[ωB97M-V/C-PCM//B3LYP-D4] Ge-Si bond breaking by acid hydrolysis (H₃O⁺, aqueous) in the GeH₂(OH)-SiH₃ cluster model of SiGe, 3 further explicit waters, etchant at 1 mol/L, direct path with no adduct (remark: this method missed its lab check; probably too high, as the hydronium must stay beside the bond; ωB97M-V's barriers for Ge and SiGe are far above those from measured etch rates): ΔG‡(25 °C, largest rise from reactants or any earlier minimum) = 213.0 kJ mol⁻¹, log10 of the reaction rate per bond in 1/s from the Eyring equation at 25 °C with 1 M etchant = -24.5
[ωB97M-V/SMD//B3LYP-D4] Ti-O bond breaking by acid hydrolysis (H₃O⁺, aqueous) in the Ti(OH)₃-OTi(OH)₃ cluster model of TiO₂, 2 further explicit waters, etchant at 1 mol/L, hydrolysis (remark: this method missed its lab check; the metal has fewer neighbors than in many solids, so may react far more easily than its film; the metal may hold too few waters; ωB97M-V's barriers on metals are below measured ones; forms with a further bridge, which can be much lower, were left out): ΔG‡(25 °C, largest rise from reactants or any earlier minimum) = 31.9 kJ mol⁻¹, log10 of the reaction rate per bond in 1/s from the Eyring equation at 25 °C with 1 M etchant = 7.2
[r2SCAN meta-GGA] monoclinic ZrO₂, Cl on the O site paired with Mg on the Zr site, charge -1, on the O site with 3 Zr at 2.05 to 2.16 Å, atom: Cl with 1 Mg at 2.32 Å, 2 Zr at 2.46 to 2.54 Å and 6 O at 2.70 to 2.96 Å, part of the defect: QTAIM atomic charge of Cl in the ground state = -0.72 e
[r2SCAN ΔSCF] amorphous oxide with a metal composition of In:Ga:Zn = 3:2:1, O atom (of a hydroxyl; neighbours In at 2.14 Å (which has 5 O), In at 2.20 Å (6 O); H at 1.001 Å; 1.0 Å from the defect) at interstitial H (charge -1; as a hydroxyl; nearest metals Ga at 2.3 Å, In at 2.3 Å, In at 2.6 Å, In at 2.9 Å and Ga at 2.9 Å) (remark: a learned potential made the glass; it may ionize in a larger cell; metals trap two of the electrons, and in HSE06 such forms are almost never as stable as charge +1; without the cell's charged background, about 0.2 eV higher per unit of positive charge): XPS chemical shift ΔEb of the O 1s level relative to its mean in the defect-free film = 0.42 eV
[r2SCAN on HSE06 geometries] C-type Y₂O₃, N on the O site paired with interstitial H, charge +1, spin 1/2, about C1 symmetry, nucleus: O with 4 Y at 2.30 to 2.34 Å, 2.72 Å from the atom with the most spin (remark: this charge is never the stable one): ¹⁷O quadrupolar coupling constant CQ = -2.24 MHz, atomic spin population (Voronoi partitioning) = 0.130 electrons
[r2SCAN meta-GGA] amorphous oxide with a metal composition of In:Ga:Zn = 1:3:2, O atom (bonded to 3 Ga; 2.44 Å from the defect) at an O vacancy (charge 0; the missing O was bonded to 1 Ga and 3 Zn; nearest metals Zn at 1.2 Å, Ga at 1.4 Å, Zn at 3.0 Å, Zn at 3.2 Å and Ga at 3.2 Å) (remark: not checked against measurements; a learned potential made the glass; includes a lasting rearrangement of the glass; with the core hole its sign may differ): initial-state ΔBE(O 1s) vs. the O mean in the defect-free film = -0.06 eV, defect-induced initial-state shift in the O 1s binding energy of the same atom = 0.30 eV
[r2SCAN on HSE06 geometries] α-quartz GeO₂ in P3₁21, trigonal, Al on the Ge site paired with F on the O site, charge +1, spin 1/2, about C1 symmetry, nucleus: O with 1 Al at 1.68 Å and 1 Ge at 1.73 Å, 2.77 Å from the atom with the most spin (remark: HSE06, which gave the structure, may spread the hole too far): ¹⁷O quadrupolar coupling constant CQ = -5.02 MHz, atomic spin population (Voronoi partitioning) = 0.104 electrons
[r2SCAN ΔSCF on r2SCAN+rVV10 geometries] β-Si₃N₄ (10-10) facet functionalized with NH₂ at 4.5/nm² and NH at 4.5/nm², S atom (in SH; bonded to H, and to Si of the surface; donating an H bond to N) of the adsorbed product of the step NH2* + H2S → SH* + NH3, coverage 0.76 per nm² (remark: not checked against measurements; the product may have lower forms): ΔEB(S 2p3/2) relative to S bound to 2 H in H₂S(g) = -4.15 eV, initial-state contribution to the S 2p3/2 core-level shift relative to S bonded to 2 H in gas-phase H₂S = -1.81 eV, screening contribution to the S 2p3/2 binding energy shift with respect to S bound to 2 H atoms in gaseous H₂S = -2.34 eV
[LC-ωPBE-D3(BJ)/SMD//B3LYP-D4] aqueous-phase scission of the molybdenum–oxygen bond in MoO₂(OH)-OMoO₂OH (a molecular model for MoO₃) by H₃PO₄, 4 further explicit waters, etchant at 1 mol/L, a path on which the metal first binds the new group (remark: this method missed its lab check; the metal has fewer neighbors than in many solids, so may react far more easily than its film; the metal may hold too few waters; ωB97M-V's barriers on metals are below measured ones; forms with a further bridge, which can be much lower, were left out): ΔG‡(25 °C, largest rise from reactants or any earlier minimum) = 43.2 kJ mol⁻¹, log10 of the reaction rate per bond in 1/s from the Eyring equation at 25 °C with 1 M etchant = 5.2
[optB88-vdW//rev-vdW-DF2] Si₂Cl₆ adsorbate on the Si termination of TiSi₂(111) (C54 structure) with an existing chlorine adlayer of 8.8 atoms nm⁻², 1.36 nm² cell (remark: the same calculation in rev-vdW-DF2 missed its lab check on clean surfaces; the surface itself rearranges; the layer rearranges into a lower form than its reference; the layer has a lower arrangement that the search missed; the search may have missed a lower arrangement of the layer; may include a further rebuilding of the surface): adsorption energy E_ads (negative = bound) = -0.65 eV, change in adsorption energy relative to the clean surface (positive = weaker binding) = -0.01 eV
[PBEsol on HSE06 geometries] h-BN in P6₃/mmc, hexagonal, C on the B site paired with a B vacancy defect, at the measured lattice, charge 0, spin 1, about Cs symmetry, nucleus: N with 2 B at 1.39 to 1.41 Å, 2.73 Å from the atom with the most spin (remark: not fully relaxed): isotropic hyperfine parameter A_iso of ¹⁴N = 42.2 MHz, axial part b of the ¹⁴N hyperfine interaction (A∥ = a_iso + 2b) = 16.2 MHz, ¹⁴N quadrupole coupling constant e²qQ/h = 2.59 MHz, atomic spin population (Voronoi partitioning) = 0.663 electrons
[HSE06 ΔSCF on r2SCAN+rVV10 geometries] AlN(0001) slab with three F adatoms per four first-layer Al atoms, surface Al atom (bonded to 3 N and F; 1.8 Å below the adsorbate-free surface's top heavy atom) beside reacted SiH2Cl2 (split into ClH2Si (on Al and F) and Cl (on Al)), coverage 1.00 per nm² (remark: its lab check passed, but had no case like this; the slab has an unscreened polarization field; the slab's own field lowers the top's lines by roughly 0.55 eV against the substrate's; other products may be lower): Al 2p3/2 CLS relative to the substrate component = 0.90 eV
[r2SCAN meta-GGA] VSi2 in P6222, C40 structure, in shear on (11-21) along [-12-1-3], other stresses relaxed: strain energy at 1.4% shear strain = 1.2 meV atom⁻¹, strain energy at 3.5% shear strain = 7.6 meV atom⁻¹, strain energy at 7% shear strain = 29.9 meV atom⁻¹, strain energy at 10.5% shear strain = 66.0 meV atom⁻¹, strain energy at 14% shear strain = 113.8 meV atom⁻¹, strain energy at 17.5% shear strain = 170.5 meV atom⁻¹
[rev-vdW-DF2] unmodified HfO₂(-111) in the monoclinic phase, ordered monolayer of the carboxylic acid C7HF5O2 (R-COOH → RCOO* + H*, R = pentafluorophenyl, H* on a surface anion), 2.29 molecules per nm², 1 per cell (remark: not checked against measurements): energy change per molecule on reaction of the gas with the uncoated surface (negative if energy is released) = -2.87 eV, area-normalised energy of reaction between the uncoated substrate and the vapour (negative when exothermic) = -6.6 eV/nm²
[r2SCAN+rVV10//rev-vdW-DF2] CHCHCCHC* → CHCCHC* + CH* on the Si-terminated HfSi(210) surface (b < c < a) (remark: the same calculation in rev-vdW-DF2 missed its lab check): ETS − EIS, with the adsorbed reactant as initial state = 1.70 eV
[r2SCAN+rVV10] ZrO₂:(Ca,Nb) in the polar Pca2₁ phase, on 6.25% and 12.5% of cation sites respectively, stress-free, one quasi-random Zr26Nb4Ca2O64 cell (remark: not checked against measurements): a lattice parameter = 5.268 angstrom, cell length b = 5.052 angstrom, lattice constant c = 5.096 angstrom